We ran harmonic transition-state theory on r2SCAN+rVV10//rev-vdW-DF2 on the CHCHCHCHC(C)O + O → CCHCHCHC(C)O + OH reaction with all species adsorbed on Ir(211) (remark: the same calculation in rev-vdW-DF2 missed its lab check on barriers; a much lower path may exist) and found that its log10 of the forward rate coefficient in s⁻¹ per surface site at 200 °C, for unit coverages of the reactants is -8.7, its log10 of the forward rate coefficient in s⁻¹ per surface site at 300 °C, for unit coverages of the reactants is -4.9, its log10 of the forward rate coefficient in s⁻¹ per surface site at 400 °C, for unit coverages of the reactants is -2.3 and its base-10 logarithm of the per-site reverse rate constant in s⁻¹ at 300 °C and unit coverages is -3.0.
We ran harmonic transition-state theory on rev-vdW-DF2 on the CH<sub>3</sub>C(O)CHCHCHCH + O → CH<sub>3</sub>C(O)CHCHCHC + OH reaction with all species adsorbed on Ru(0001) (remark: this method missed its lab check on barriers; close to its periodic image, so may depend on the cell's size) and found that its log10 of the forward rate coefficient in s⁻¹ per surface site at 200 °C, for unit coverages of the reactants is -0.9, its log10 of the forward rate coefficient in s⁻¹ per surface site at 300 °C, for unit coverages of the reactants is 1.6, its log10 of the forward rate coefficient in s⁻¹ per surface site at 400 °C, for unit coverages of the reactants is 3.4 and its base-10 logarithm of the per-site reverse rate constant in s⁻¹ at 300 °C and unit coverages is 5.2.
We ran harmonic transition-state theory on r2SCAN+rVV10//rev-vdW-DF2 on the H-elimination step cyclo[CH<sub>2</sub>CH<sub>2</sub>CH<sub>2</sub>CH<sub>2</sub>CHCH]* → cyclo[CH<sub>2</sub>CH<sub>2</sub>CH<sub>2</sub>CHCHCH]* + H* on an Mo(321) slab (remark: the same calculation in rev-vdW-DF2 missed its lab check on barriers) and found that its log10 of the forward rate constant in s⁻¹ at 200 °C is 10.6, its log10 of the forward rate constant in s⁻¹ at 300 °C is 11.1, its log10 of the forward rate constant in s⁻¹ at 400 °C is 11.4, its base-10 logarithm of the per-site reverse rate constant in s⁻¹ at 300 °C and unit coverages is 2.6 and its log10 of the reactive sticking coefficient at 300 °C is 0.0.
We ran harmonic transition-state theory on optB88-vdW//rev-vdW-DF2 on loss of one H atom from adsorbed CH<sub>3</sub>NCCH<sub>2</sub> to the surface, forming CH<sub>2</sub>CNCH<sub>2</sub>* and H*, on Si-terminated CoSi<sub>2</sub>(111) (remark: the same calculation in rev-vdW-DF2 missed its lab check on barriers) and found that its log10 of the forward rate constant in s⁻¹ at 200 °C is -2.1, its log10 of the forward rate constant in s⁻¹ at 300 °C is 0.4, its log10 of the forward rate constant in s⁻¹ at 400 °C is 2.2, its base-10 logarithm of the per-site reverse rate constant in s⁻¹ at 300 °C and unit coverages is 9.5 and its log10 of the reactive sticking coefficient at 300 °C is 0.0.